Computed values

Ce2TiAlO6 (P4/mmm)
functional: DFT-PBE
total magnetic moment per atom: 0.3 μ_B/atom

tapiolite iron(II) tantalate, (001)-layered antiferromagnetic order
functional: DFT-PBEsol
total magnetic moment per atom: 0.0 μ_B/atom

PdCoGe (P$\bar{6}$2m), constrained to the IrPdGe lattice
functional: DFT (LDA)
total magnetic moment per atom: 0.3 μ_B/atom

Fe$_2$LaBaO$_6$ (Fm$\bar{3}$m), ferromagnetic
functional: RPBE
total magnetic moment per atom: 0.7 μ_B/atom

Ag$_2$EuO$_2$ (I4$_1$/amd)
functional: PBE+U
total magnetic moment per atom: 1.4 μ_B/atom

VFeN$_2$Br$_2$ (P$\bar{6}$m2)
functional: DFT-PBEsol
total magnetic moment per atom: 0.7 μ_B/atom

Fe$_3$SeO$_6$ (R3)
functional: DFT-r2SCAN
total magnetic moment per atom: 0.4 μ_B/atom

SmPd2Ga2 (I4/mmm), -1% biaxial strain in the (110) plane
functional: DFT (LDA)
total magnetic moment per atom: 1.2 μ_B/atom

HfCr4C5 (R-3m)
functional: DFT-PBE
total magnetic moment per atom: 0.6 μ_B/atom

MnPtNi2 (C2/m)
functional: optB86b-vdW
total magnetic moment per atom: 1.3 μ_B/atom

Rh$_2$MnO$_4$ (Fd$\bar{3}$m), +6.75% shear deformation between [001] and [110]
functional: DFT-PBEsol
total magnetic moment per atom: 0.0 μ_B/atom

D03 AlCr$_3$
functional: WC
remark: doubtful
total magnetic moment per atom: 0.7 μ_B/atom